{"formula": "aqueous oxidation of the Si-Si bond of Si(OH)3-SiH3 (a cluster model of silicon) by H2O2 with F⁻", "case": "3 extra explicit H2O, preassociated etchant at 1 mol/L, multistep oxidation", "xc": "r2SCAN-D4/SMD//B3LYP-D4", "remark": "this method missed its lab check; the change with temperature is unreliable", "log10 of the Eyring rate constant per bond (s⁻¹) at 80 °C and 1 M preassociated etchant": 4.5}
{"formula": "Mn solute at the Σ5(210)[001] STGB in fcc Rh", "case": "areal solute density 1/0.81 nm⁻²", "xc": "r2SCAN", "remark": "only its sign was checked against measurements; the host has moments that may be an artifact", "free-surface minus interface segregation energy per solute atom (Rice-Wang, negative = embrittling), with the most stable site on either fracture surface [eV]": -0.50, "change in ideal work of separation per area, solute in its most stable free-surface site on either side [J/m2]": -0.10}
{"formula": "gaseous disilane (Si2H6)", "case": "Si atom (bonded to 3 H and Si; one of 2 alike), one molecule in free space", "xc": "r2SCAN+rVV10", "Si–H bond length [Å]": 1.48, "bond distance R(Si–Si) [Å]": 2.34}
{"formula": "rutile magnesium fluoride", "sg": "P4_2/mnm, no. 136", "case": "Ga(Mg) center, using elemental reference phases for the atomic chemical potentials", "xc": "rev-vdW-DF2 with HSE06 band edges", "remark": "not checked against measurements", "formation energy with the Fermi level at midgap [eV]": 3.44, "equilibrium charge state for a mid-gap Fermi level [e]": 1}
{"formula": "monoclinic HfO2", "sg": "P21/c", "case": "Se on O's site, charge +2, on the O site with 3 Hf at 2.04 to 2.14 Å, atom: O with 1 Se at 1.92 Å and 3 Hf at 2.13 to 2.25 Å, 1.9 Å from the defect", "xc": "PBEsol ΔSCF on r2SCAN geometries", "remark": "such values missed their lab check", "O 1s core-level shift relative to the same site in the perfect crystal [eV]": 1.51, "O 1s binding energy minus its site-averaged value in the defect-free lattice [eV]": 1.27}
{"formula": "low-cristobalite SiO2(101) with 4.9 single silanol groups per square nanometre", "case": "reaction O-Sn(NMe2)3* + H → O-Sn(NMe2)2* + HNMe2 (ligand's removal by a hydrogen atom; following O-H* + Sn(NMe2)4 → O-Sn(NMe2)3* + HNMe2; the grafted Sn is bonded to one O of the surface), periodic surface cell, 1.63 nm²", "xc": "transition-state theory on HSE06-D3(BJ)//r2SCAN+rVV10 with a ωB97M-V cluster correction", "remark": "not checked against measurements; a barrierless path may exist; a lower path may exist; the surface has already gained unpaired spins", "log k (base 10, s⁻¹) referenced to the adsorbed state, T = 100 °C": 1.0, "log k (base 10, s⁻¹) referenced to the adsorbed state, T = 200 °C": 3.6, "log k (base 10, s⁻¹) referenced to the adsorbed state, T = 300 °C": 5.3, "log k (base 10, s⁻¹) referenced to the adsorbed state, T = 400 °C": 6.5}
{"formula": "amorphous mixed oxide of indium, gallium and zinc in the atomic proportions 1:3:6", "case": "O atom (bonded to 1 In, 1 Ga and 2 Zn; 3.62 Å from the defect) at an O vacancy holding one H (charge -1; as H on metal; the missing O was bonded to 2 Ga and 1 Zn; nearest metals Ga at 1.8 Å, Zn at 2.0 Å, Ga at 2.4 Å, Zn at 2.5 Å and Zn at 3.1 Å)", "xc": "r2SCAN", "remark": "such values missed their lab check; a learned potential made the glass; it may ionize in a larger cell; metals trap two of the electrons, and in HSE06 such forms are almost never as stable as charge +1", "¹⁷O C_Q [MHz]": -2.84, "electric-field-gradient (EFG) asymmetry η": 0.81}
{"formula": "3C-silicon carbide", "sg": "F-43m, no. 216", "case": "Ta(C) center, charge state +3, Ta relaxed off-center, resembling an interstitial–vacancy pair", "xc": "r2SCAN", "smallest eigenvalue of the on-site force-constant matrix of Ta [eV/Å²]": 26.8, "intermediate principal value of the onsite force-constant tensor Φii of the tantalum atom [eV/Å²]": 40.3, "maximum principal value of the onsite force-constant tensor Φii of the tantalum atom [eV/Å²]": 40.3}
{"formula": "BaAu", "sg": "Pnma, no. 62", "case": "crystal structure from r²SCAN, cell edges b, c, a in order of increasing length", "xc": "LAK", "Sharvin conductance per unit area through the (111) plane [×10¹⁵ S/m²]": 0.291}
{"formula": "an isolated pair of neutral Ne and K atoms", "case": "lowest electronic state found", "xc": "scalar-relativistic r2SCAN", "energy of the HOMO with the atoms 0.9 Å apart [eV]": -2.60, "energy of the HOMO with the atoms 1 Å apart [eV]": -2.57, "energy of the HOMO with the atoms 1.1 Å apart [eV]": -2.55, "energy of the HOMO with the atoms 1.2 Å apart [eV]": -2.50, "energy of the HOMO with the atoms 1.3 Å apart [eV]": -2.46, "energy of the HOMO with the atoms 1.4 Å apart [eV]": -2.43}
{"formula": "N on O's site in amorphous In-Ga-Zn oxide (In:Ga:Zn = 3:2:1)", "case": "at an O site originally bonded to Ga at 2.00 Å, In at 2.15 Å, In at 2.17 Å, In at 2.23 Å", "xc": "r2SCAN", "remark": "a learned potential made the glass; not checked against measurements, and a related check on crystals missed; a single hole may be bound too weakly; one site in one model", "correlation energy U [eV]": 0.19}
{"formula": "unsupported (01-12) slab of corundum-type α-Al2O3 (space group R-3c) containing 8 cation layers", "case": "indexed with a = 4.8 Å, b = 4.8 Å, c = 13.0 Å, coverage of 1 NH3 per 24 Å² on each surface", "xc": "one-shot HSE06 on r2SCAN+rVV10 orbitals and geometries", "remark": "not checked against measurements; sensitive to the arrangement of H; the k-mesh can miss a band edge", "ionisation potential averaged over the two faces [eV]": 5.13}
{"formula": "individual W adatom on the (2×1) reconstruction of Si(100) with all dimer atoms singly Cl-terminated", "xc": "rev-vdW-DF2", "remark": "the same calculation in r2SCAN+rVV10 missed its lab check on metal adatoms; the adatom is metastable, as it's lower once it enters or rearranges the surface; it lies within the top layers, so is no ordinary adatom", "energy of adsorption from the free atom (negative for stable adsorption) [eV]": -4.303}
{"formula": "MoF(OH)4(H2O)⁻ (aq)", "case": "distorted octahedral, triplet", "xc": "B3LYP-D4/C-PCM with no outer waters", "distance from the most positive H to its bonded O atom [Å]": 0.971, "E_ZPE [kJ mol⁻¹]": 204.0, "Mo coordination number": 6}
{"formula": "Ni(iPr-dad)2/purge/AlI3/purge/H2/purge cycle for thermal NiAl ALD on the Al/Ni-terminated NiAl(110) substrate", "case": "doses: 10 Pa for 2 s then 100 Pa for 10 s then 100 Pa for 10 s, with 5 s purges, iPr-dad: 1,4-diisopropyl-1,4-diazabutadiene", "xc": "a mean-field microkinetic model on r2SCAN+rVV10//rev-vdW-DF2 (worse than guessing on published processes)", "remark": "this model missed its lab check; the model has no sink for the precursor's carbon, so any that stays limits growth; no growth of NiAl, with solid AlN favoured; that may be false, as this functional puts deposition too far uphill; not yet steady", "net areal density of Al atoms added per cycle at 100 °C [atoms/nm²]": 0.00, "net areal density of Ni atoms added per cycle at 100 °C [atoms/nm²]": 0.011}
{"formula": "cubic (zinc blende) Al0.75Sc0.25N with 18.8 cation% substitutional Ca and compensating N vacancies (6.25% of N sites)", "case": "zero stress, one Al27Sc12Ca9N45 special quasirandom structure (SQS)", "xc": "HSE06 on r2SCAN+rVV10 geometries", "remark": "not checked against measurements", "highest occupied level relative to that of the wurtzite phase, aligned at the anions [eV]": -0.25, "LUMO level relative to the wurtzite phase's LUMO, aligned at the anions [eV]": -0.49}